{"compound": "a free-standing (100) film of 6 cation layers cut from monoclinic (P21/c) HfO2", "system": "with 1 HCl taken up on each face per 27 Å² cell", "method": "r²SCAN on r²SCAN+rVV10 geometries", "remark": "not checked against measurements", "surface energy per unit area (mean of both faces, relative to the crystal and free HCl at 0 K) [J/m²]": 0.78, "E_rel w.r.t. monoclinic P21/c bulk and HCl(g) at 0 K [meV per cation]": 219.9, "adsorption energy per HCl relative to the bare film (negative if favorable) [eV]": -2.016}
{"compound": "slab model of the monoclinic ZrO₂ (001) surface (P21/c, free-standing, 6 cation layers)", "system": "ε∥ = +1.5% (biaxial), no surface passivation", "method": "r²SCAN+rVV10", "remark": "not checked against measurements", "surface energy per unit area (mean of both faces, relative to the equally strained crystal) [J/m²]": 1.86, "formation energy from unstrained monoclinic (P21/c) bulk [meV per cation]": 555.3, "energy of the equally strained parent crystal relative to the unstrained bulk monoclinic (P21/c) phase [meV per cation]": 20.0, "size of the vacuum-level shift from one face to the other [eV]": 0.00}
{"compound": "polar o-phase (Pca21) Hf₀.₅Zr₀.₅O₂ (101) film with 8 layers of metal ions and vacuum on both sides", "system": "polar axis c, Hf and Zr in alternate planes, at -3% biaxial strain, with 1 × (OH⁻ added on the positive face and H⁺ added on the negative face) per 35 Å² cell", "method": "LDA on r²SCAN+rVV10 geometries", "remark": "not checked against measurements", "surface energy per unit area (mean of both faces, relative to the equally strained crystal and free H2O at 0 K) [J/m²]": 1.23, "energy relative to the bulk monoclinic (P21/c) phase without strain and free H2O at 0 K [meV per cation]": 410.1, "energy of the equally strained parent crystal relative to the unstrained bulk monoclinic (P21/c) phase [meV per cation]": 78.1}